Formula  Symmetry  Functional  Energy of mixing from BaMoO4 and CaMoO4 in the I41/a structure [meV/atom]  Highest zone-centre vibration of the computed cell [cm⁻¹]
ordered Ba₀.₅Ca₀.₅MoO₄  I-4, tetragonal  DFT (PBEsol)  33.07  891.4